Calculated properties

formula  symmetry  system  method  work function [eV]
ZrNi2Sn(110) surface  Fm-3m, cubic  d_slab = 6.6 Å  GGA-PBEsol  4.13
Ca5RhPd4  P4/mmm  (110) surface, 7.4 Å film  r2SCAN+SOC  3.33
NpAs2(100) surface  P4/nmm, tetragonal  d_slab = 9.8 Å  LDA  4.11
Zr8N3O2(100) surface  C2/m, monoclinic  d_slab = 15.6 Å  r²SCAN  4.27
Ta4Pd  Fmmm  (010) surface, 9.0 Å film  HSE  4.69
Sn4SbP2(10-11) surface  R-3m, rhombohedral  d_slab = 3.5 Å  HSE  4.34
LaIrSbO(100) surface  P4/nmm, tetragonal  d_slab = 6.3 Å  vdW-DF-C09  3.27
CoAu2Zn5(100) surface  I4/mmm, tetragonal  d_slab = 7.9 Å  GGA-PBEsol  4.48
IrRhNi2Al4  R-3m  (11-20) surface, 10.4 Å film  GGA-PBEsol  4.93
Cs2BiF6(10-10) surface  P-3m1, trigonal  d_slab = 16.8 Å  GGA-PBEsol  5.15
Pt4Au(101) surface  I4/m, tetragonal  d_slab = 10.0 Å  GGA-PBEsol  5.32
BaMnN3(100) surface  Cmcm, orthorhombic  d_slab = 8.3 Å  BEEF-vdW  3.97